First-principles data

Q: What does r²SCAN+rVV10 give for rhombohedral Li4PbSb2 (space group No. 166)?
A: The formation energy is -0.55 eV/atom.

Task: estimate the DFT-r2SCAN result for cubic Co7Al (space group No. 225) (+0.75% [001] uniaxial strain).
Answer: lowest optical phonon at the zone centre (negative if imaginary) 133.0 cm⁻¹

Task: estimate the DFT-PBEsol result for In (space group P63/mmc) (started as P63/mmc).
Answer: bulk modulus 44 GPa
When In (I4/mmm) is measured, the bulk modulus is 42 GPa.

Task: estimate the DFT-PBEsol result for monoclinic Sr2Au2Sn (space group No. 12).
Answer: density of states within about 0.4 eV of the Fermi level 0.354 states/eV per atom and highest zone-centre vibration of the computed cell 141.5 cm⁻¹

Q: What does MACE-MPA-0 (machine-learned potential) give for orthorhombic K2PdClBr3 (space group No. 38)?
A: The volume is 35.7 Å³/atom.

Task: estimate the DFT-r2SCAN result for monoclinic Hg3PI3 (space group No. 6).
Answer: lowest optical phonon at the zone centre (negative if imaginary) 19.77 cm⁻¹

Task: estimate the DFT-HSE06 result for hexagonal LaZnSi (space group No. 187).
Answer: volume 22.7 Å³/atom

Q: What does DFT-r2SCAN give for Bi4O7 (space group P-1) (+1% biaxial strain in the (001) plane) (remark: without LO-TO splitting)?
A: The highest zone-center phonon frequency is 650 cm-1.